formula & symmetry & case & functional & remark & result & observed \\
\hline
Pt$_{2}$Cu intermetallic & P$\bar{3}$m1 & (0001) surface & r2SCAN+rVV10 & - & electron work function 5.7 eV & - \\
Sc$_{6}$Au$_{5}$ intermetallic & Immm & (123) surface & r2SCAN & - & electron work function 3.6 eV & - \\
Zr4BN & Imma & - & r2SCAN & - & crystal density 6.12 g/cc; energy relative to the most stable decomposition products 51 meV/atom; atomization energy per atom 6.53 eV/atom; electronic density of states at the Fermi level N(E$_{F}$) 0.34 per eV per atom & - \\
MoSI & F$\bar{4}$3m & temperature: 900, bands: hse06, carriers: electrons, doping: 19 & AMSET without the carriers' screening of phonons (r2SCAN's bands fitted to HSE06's, with spin-orbit coupling) & - & electron mobility at 900 K (AMSET) 41 cm² V⁻¹ s⁻¹; electron drift mobility along the second-best axis at T = 900 K from AMSET 41 cm² V⁻¹ s⁻¹; polar optical phonon (POP) fraction of intrinsic electron scattering at 900 K 66 %; 1/τ$_{POP}$ (electrons, pure crystal, 900 K) 32.1 per ps; AMSET-calculated mobility at 900 K for an electron concentration of 10¹⁹ cm⁻³ 27 cm² V⁻¹ s⁻¹; electron conductivity σ$_{n}$ at 900 K (10¹⁹ electrons/cm³, AMSET) 43 S/cm & - \\
Pd2HfSe2S4 & P-3m1 & - & r2SCAN+rVV10 & - & E$_{f}$ -0.8 eV/atom & - \\
Ba$_{3}$Sr$_{3}$Ag$_{4}$Te$_{14}$ (barium strontium silver telluride) & P6$_{3}$/m & (10$\bar{1}$2) surface & r2SCAN+rVV10 & - & surface formation energy 0.4 J/m2 & - \\
Rb$_{3}$K$_{3}$BaHfNb$_{6}$O$_{21}$ & R3 & - & r2SCAN & - & net spin moment 0.0 Bohr magnetons per atom & - \\
TiNb$_{2}$SbTe$_{6}$ & Fmm2 & temperature: 600, bands: hse06, doping: 21 & Boltzmann transport with scattering in proportion to the density of states (r2SCAN's bands fitted to HSE06's, with spin-orbit coupling) & - & S (n-type, 10²¹ cm⁻³, 600 K, 1/τ ∝ DOS) -14 μV/K; Seebeck coefficient α with DOS-proportional scattering at a p-type doping level of 10²¹ cm⁻³ and 600 K 93 μV/K & - \\
Ta$_{2}$Zn$_{3}$Al$_{14}$Ge (tantalum zinc aluminum germanide) & P4/nmm & - & r2SCAN & - & shear modulus 50 GPa; Young's modulus 130 GPa & - \\
ScHO & F$\bar{4}$3m & - & r2SCAN & - & E$_{f}$ -2.4 eV/atom & - \\
Y$_{2}$BiO$_{2}$ (yttrium bismuth oxide) & I4/mmm & - & r2SCAN & - & polarization-dependent reflectance difference (633 nm) 64 points; a* − b* -16 & - \\
La$_{2}$AsTe & R$\bar{3}$m & spin-orbit: if heavy & the bands' velocities (r2SCAN, with PBEsol's spin-orbit correction) & - & plasma frequency (r2SCAN, with any SOC correction) 3.55 eV & - \\
TiTaO$_{3}$N & P2$_{1}$ & (20$\bar{1}$) surface & r2SCAN & - & surface formation energy 1.5 J/m2 & - \\
KMnHTe & Cmcm & - & r2SCAN+rVV10 & - & maximum magnetic moment on an individual atom 3.67 μB; saturation magnetisation μ_0M_s 0.00 T; energy by which FM order is favored over the best competing order -65 meV per magnetic atom & - \\
Bi$_{4}$PtTe$_{3}$ (bismuth platinum telluride) & R3m & - & r2SCAN+rVV10 & - & volume per atom 31 Å3/atom & - \\
CuNbMo$_{2}$Se$_{6}$ (copper niobium molybdenum selenide) & Cmc2$_{1}$ & - & HSE06 & - & computed lowest direct bandgap 1.10 eV; crystal density 6.71 g/cc; energy relative to the most stable decomposition products 5 meV/atom & - \\
CdGa$_{2}$SiAs$_{4}$ & I$\bar{4}$2m & (001) surface & r2SCAN+rVV10 & - & surface formation energy 0.9 J/m2 & - \\
AcAlS$_{3}$ (actinium aluminum sulfide) & Pnma & - & r2SCAN & - & E$_{f}$ -1.9 eV/atom & - \\
N2S4O2 & P-1 & - & HSE06 & - & computed bandgap 2.9 eV & - \\
Hg$_{2}$Cd$_{2}$GeS$_{6}$ & Cc & (11$\bar{1}$) surface & r2SCAN+rVV10 & may be polar & surface formation energy 0.5 J/m2 & - \\
Ti$_{2}$O$_{3}$ (titanium(III) oxide) & Pbcn & - & r2SCAN+U with independent particles and r2SCAN+U's gap & - & difference in optical absorption threshold between polarizations 0.04 eV; IPA optical dielectric constant 6.39; α(589 nm) 11.57 per μm; theoretical maximum solar cell efficiency for a film 30 nm thick 12.1 % & Ti2O3 (R-3c): electronic permittivity 31.2 (in the basal plane, IR reflectance oscillator fit) \\
ThSb$_{2}$O$_{7}$ & Imma & (110) surface & r2SCAN & may be polar & surface formation energy 1.4 J/m2 & - \\
K$_{2}$SnNb$_{3}$O$_{9}$ (potassium tin niobium oxide) & P3m1 & - & PBEsol & - & E$_{f}$ -2.4 eV/atom & - \\
V2MoRe & Fm-3m & spin-orbit: if heavy & the Boltzmann equation for a metal (r2SCAN, scaled by Ziman's formula, with PBEsol's spin-orbit correction) & - & Ziman resistivity ρ$_{e}$-ph at T = 77 K (r²SCAN plus SOC correction, if any) 0.50 μΩ·cm & - \\
Ti$_{2}$WAl intermetallic & P4/mmm & - & r2SCAN & - & E$_{f}$ -0.3 eV/atom & - \\
ScAl$_{3}$O$_{6}$ (scandium aluminum oxide) & C2/m & - & r2SCAN & - & computed bandgap 5.3 eV & - \\
Fe$_{8}$Al intermetallic & I4/mmm & - & r2SCAN & - & E$_{f}$ -0.1 eV/atom & - \\
Zn$_{4}$NiO$_{5}$ (zinc nickel oxide) & P1 & - & r2SCAN+U & - & volume per atom 12 Å3/atom & - \\
Cd$_{2}$As$_{3}$P & C2 & - & r2SCAN+rVV10 & - & net spin moment 0.0 Bohr magnetons per atom & - \\
Sc$_{2}$Hg$_{2}$O (scandium mercury oxide) & Fd$\bar{3}$m & (110) surface & r2SCAN+rVV10 & - & surface formation energy 1.1 J/m2 & - \\
SnGeSeS & R3m & - & Boltzmann equation in r2SCAN+rVV10 & - & relative coherence contribution to the lattice thermal conductivity at 300 K (BTE, r2SCAN) 1.26 %; κ$_{L}$ anisotropy (max/min) at 300 K from the r²SCAN phonon BTE 7.08; lattice contribution to the thermal conductivity along the least conducting axis at 300 K, calculated by solving the BTE with the r²SCAN functional 0.95 W/m-K; average phonon linewidth-to-frequency ratio at 300 K from the Boltzmann transport equation with r2SCAN 1.66 %; r2SCAN BTE lattice thermal conductivity at 300 K, averaged over x, y and z 4.82 W/m-K & - \\
K$_{8}$Ba$_{4}$Y$_{4}$Se$_{11}$SI$_{3}$Br & P2$_{1}$/m & - & r2SCAN & - & net spin moment 0.0 Bohr magnetons per atom & - \\